LC-ωPBE-D3(BJ)/SMD//B3LYP-D4 run on H3O⁺-mediated Si–O bond hydrolysis in SiF3–OSiH3 (SiO2 cluster model) in aqueous solution, explicit solvation by 6 further H2O, 1 mol dm⁻³ etchant, by an associative mechanism (remark: this method missed its lab check; probably too high, as the hydronium must stay beside the bond) finished: Gibbs free energy of the product complex relative to the separated reactants at 25 °C = 32.0 kJ mol⁻¹
r2SCAN-D4/SMD//B3LYP-D4 run on H3O⁺-mediated Si–N bond hydrolysis in SiF3–NHSi(CH3)3 (SiCN cluster model) in aqueous solution, explicit solvation by 3 further H2O, 1 mol dm⁻³ etchant, by an associative mechanism (remark: this method missed its lab check; probably too high, as the hydronium must stay beside the bond) finished: Gibbs free energy of the product complex relative to the separated reactants at 25 °C = -46.7 kJ mol⁻¹